| crystal | symmetry | theory | bulk modulus [GPa] |
|---|---|---|---|
| Ga5PAs3Sb | R3m, rhombohedral | GFN1-xTB (tight binding) | 58 |
| La2PtPdP2 | P-6m2 | hybrid DFT (HSE06) | 117 |